DFT results

## Lu3Si5/Si(001) stack, with Mo segregated at the interface
DFT-r2SCAN results
interfacial energy γ: 0.80 J/m^2

## Ta2Co/Cd2SeTe(001) stack
DFT-r2SCAN results
interfacial energy γ: 0.71 J/m^2

## Cr3Ga on AlN(10-10)
DFT-r2SCAN results
interfacial energy γ: 3.10 J/m^2

## Ti2N/Ga2AsSb(110) stack
DFT-r2SCAN results
interfacial energy γ: 1.04 J/m^2

## MoIr/diamond(110) stack
DFT-r2SCAN results
interfacial energy γ: 4.28 J/m^2

## PtCoO2/6H-SiC(0001) stack
DFT-r2SCAN results
interfacial energy γ: -6.18 J/m^2

## NiSi/Si(111) stack, with In segregated at the interface
DFT-r2SCAN results
interfacial energy γ: 1.23 J/m^2

## K/CdSe(10-10) stack
DFT-r2SCAN results
interfacial energy γ: -2.37 J/m^2

## ScRu/Si(001) stack
DFT-r2SCAN results
interfacial energy γ: -0.49 J/m^2

## Nb5Si3/Si(001) stack, with Y segregated at the interface
DFT-r2SCAN results
interfacial energy γ: 1.04 J/m^2

## ScSi on Si(111), with segregated Ba
DFT-r2SCAN results
interfacial energy γ: 0.79 J/m^2

## Y3Si5/4H-SiC(000-1) stack
DFT-r2SCAN results
interfacial energy γ: 1.86 J/m^2